DFT results

Ge3SiS8 (space group Cc) by r2SCAN, of the electrons alone, at long wavelengths => n_max − n_min 0.174, refractive index 2.185
tellurium dioxide (space group P3121) by HSE06, of the electrons alone, at long wavelengths => n_max − n_min 0.267, refractive index 2.049 [expt.: TeO2 (P41212): refractive index = 2.27 (at 633 nm); TeO2 (tellurite, Pbca): size of the birefringence = 0.35 (single crystal, at 671 nm)]
CaSr3B8O16 (space group P2) by r2SCAN, of the electrons alone, at long wavelengths => n_max − n_min 0.133, refractive index 1.632
pyrochlore La2Ti2O7 (space group Fd-3m) by HSE06, of the electrons alone, at long wavelengths => n_max − n_min 0.000, refractive index 2.244
triclinic tungsten(VI) oxide by r2SCAN+U, of the electrons alone, at long wavelengths => n_max − n_min 0.241, refractive index 2.286 [expt.: WO3 (P21/c): size of the birefringence = 0.42 (single crystal, 298 K, maximum birefringence, modified Chaulnes method), refractive index = 2.5 (single crystal, 298 K, mean of principal indices, modified Chaulnes method)]
MoBO3 (space group R-3c) by HSE06, on the structure from r2SCAN+U, of the electrons alone, at long wavelengths => n_max − n_min 0.091, refractive index 2.031
ordered Sb2Se0.75S2.25 (space group P-1) by HSE06+D3, of the electrons alone, at long wavelengths => n_max − n_min 0.797, refractive index 3.583
Sr2B6O11 (space group P2/c) by r2SCAN, of the electrons alone, at long wavelengths => n_max − n_min 0.079, refractive index 1.522
Zn2MgCaO4 (space group Cmc21) by r2SCAN, of the electrons alone, at long wavelengths => n_max − n_min 0.045, refractive index 1.877
TlSb3S5 (space group P21/c) by r2SCAN, of the electrons alone, at long wavelengths => n_max − n_min 0.550, refractive index 3.159
Ta2ScCaO3N3 (space group R3) by HSE06, of the electrons alone, at long wavelengths => n_max − n_min 0.231, refractive index 2.494
rock-salt GaN (space group Fm-3m) by r2SCANh, of the electrons alone, at long wavelengths => n_max − n_min 0.000, refractive index 2.620 [expt.: GaN (wurtzite, P63mc): refractive index = 2.35 (at 1000 nm)]
HBO2 (space group P1) by r2SCAN, of the electrons alone, at long wavelengths => n_max − n_min 0.075, refractive index 1.650 [expt.: HBO2 (phase not stated): refractive index = 1.62 (at 589 nm)]
ScAl3N4 (space group Amm2) by r2SCAN, of the electrons alone, at long wavelengths => n_max − n_min 0.024, refractive index 2.218
Lu4Sr3O9 (space group P2/m) by r2SCAN0, of the electrons alone, at long wavelengths => n_max − n_min 0.098, refractive index 1.715
FeSO4 (space group Pnma) by HSE06, on the structure from r2SCAN+U, of the electrons alone, at long wavelengths => n_max − n_min 0.011, refractive index 1.674
clinopyroxene zinc metasilicate by r2SCAN, of the electrons alone, at long wavelengths => n_max − n_min 0.050, refractive index 1.747 [expt.: ZnSiO3 (amorphous): refractive index = 1.65 (at 589 nm)]
TaTiNdO6 (space group C2) by r2SCANh, of the electrons alone, at long wavelengths => n_max − n_min 0.237, refractive index 2.093
Na4EuC3N6 (space group Im-3m) by PBEsol+U, of the electrons alone, at long wavelengths => n_max − n_min 0.000, refractive index 1.867
Zr3SeS5 (space group Pnma) by r2SCAN, of the electrons alone, at long wavelengths => n_max − n_min 0.779, refractive index 2.971
PaCsI6 (space group R-3m) by r2SCAN, of the electrons alone, at long wavelengths => n_max − n_min 0.037, refractive index 2.038
BeSiP2 (space group Pna21) by r2SCAN, of the electrons alone, at long wavelengths => n_max − n_min 0.046, refractive index 2.962
t-aluminium fluoride by r2SCAN, of the electrons alone, at long wavelengths => n_max − n_min 0.003, refractive index 1.360 [expt.: AlF3 (R-3c): refractive index = 1.376]
V2W2O11 (space group P-1) by r2SCAN+U, of the electrons alone, at long wavelengths => n_max − n_min 0.458, refractive index 2.334